DFT results

r2SCAN gives hydrogen trapped by the aluminum vacancy in hexagonal Ta2AlC [P6_3/mmc, #194] (H coordinated by 3 Ta) a shortest hydrogen-tantalum distance of 2.01 angstrom and a d(H–V_Al) with the vacancy at the nearest ideal Al site of 1.30 angstrom.